| Crystal | Case | Theory | Remark | ¹⁷O quadrupolar coupling constant C_Q [MHz] | Asymmetry parameter of the nuclear quadrupole interaction |
|---|---|---|---|---|---|
| amorphous InGaZnO4 generated with a cooling rate of 270 K/ps | O atom (bonded to 2 Ga and 1 Zn; 3.41 Å from the defect) at an O vacancy holding one H (charge -1; as H on metal; the missing O was bonded to 1 In and 3 Zn; nearest metals In at 1.6 Å, In at 1.8 Å, Zn at 2.0 Å, Zn at 3.6 Å and In at 3.9 Å) | r2SCAN | such values missed their lab check; a learned potential made the glass; metals trap two of the electrons, and in HSE06 such forms are almost never as stable as charge +1; includes a lasting rearrangement of the glass | 5.61 | 0.15 |